First-principles data

NiAs-type chromium monotelluride
functional: PBEsol
lattice parameter a: 4.037 Å
c-axis lattice parameter: 5.930 Å
ρ: 7.126 g/cm^3
average nearest-neighbor distance ⟨d$_{NN}$⟩: 2.762 Å
minimum distance between any two atoms: 2.762 Å
measured: a = 3.981 Å